Computed values

PBE0-D3(BJ) run on gaseous LaCp3(NCMe), NCMe: acetonitrile finished: dipole moment = 7.42 D, HOMO energy = -5.46 eV, theoretical HOMO-LUMO gap = 4.62 eV, zero-point energy = 779.4 kJ/mol, standard entropy at 298 K = 612 J/(mol K), harmonic wavenumber of the strongest infrared band = 774 cm-1
PBE0-D3(BJ) run on gaseous Cu(acnac)2, acnac: 4-methylamino-3-penten-2-onato finished: dipole moment = 1.11 D, HOMO energy = -5.61 eV, theoretical HOMO-LUMO gap = 4.20 eV, zero-point energy = 808.5 kJ/mol, standard entropy at 298 K = 610 J/(mol K), harmonic wavenumber of the strongest infrared band = 1580 cm-1
ωB97M-V without VV10//ωB97X-D3(BJ) run on gaseous FNO2, name: nitryl fluoride finished: dipole moment = 0.25 D
rev-vdW-DF2 run on gaseous Al2(C12H18N2O2)(Me)4 (C12H18N2O2 has SMILES CC([O-])=CC(C)=NCCN=C(C)C=C(C)[O-]), from the crystal with space group P-1, 1 formula unit per primitive cell finished: dipole moment = 0.00 D, lowest harmonic wavenumber = 9 cm-1, mean Al-O bond length = 1.822 Å, mean Al-N bond length = 1.953 Å, mean Al-C bond length = 1.974 Å
scalar-relativistic r2SCAN run on an isolated pair of neutral Ba and Re atoms, lowest electronic state found, positive if the Re end is positive finished: dipole moment (0.4 Å apart) = -1.78 D, dipole moment (0.45 Å apart) = -3.01 D, dipole moment (0.5 Å apart) = -3.51 D, dipole moment (0.6 Å apart) = -4.31 D, dipole moment (0.7 Å apart) = -4.70 D, dipole moment (0.8 Å apart) = -4.31 D
PBE0-D3(BJ) run on gaseous GaMe2(O2CH) finished: dipole moment = 0.44 D, HOMO energy = -8.00 eV, theoretical HOMO-LUMO gap = 7.72 eV, zero-point energy = 252.0 kJ/mol, standard entropy at 298 K = 383 J/(mol K), harmonic wavenumber of the strongest infrared band = 1632 cm-1
PBE0-D3(BJ) run on gaseous GaH2(iBu) finished: dipole moment = 0.98 D, HOMO energy = -7.46 eV, theoretical HOMO-LUMO gap = 6.14 eV, zero-point energy = 352.4 kJ/mol, standard entropy at 298 K = 363 J/(mol K), harmonic wavenumber of the strongest infrared band = 1951 cm-1
ωB97X-D3(BJ) run on gaseous Hf(NHSiH2NHSiH2N(CH3)2)(N(CH3)2)3 finished: dipole moment = 2.86 D